(310) antiperovskite Y3TlC surface (#221)
functional: r²SCAN
work function Φ: 2.92 eV

(010) Sc2Cu3Al5 surface (#36)
functional: r²SCAN
work function Φ: 4.22 eV

LaCu2Sb2 (Cmcm), (170) surface
functional: r2SCAN+rVV10
work function Φ: 4.03 eV

(210) MoNiB2 surface (#62), ISPIN = 1
functional: r²SCAN
work function Φ: 4.85 eV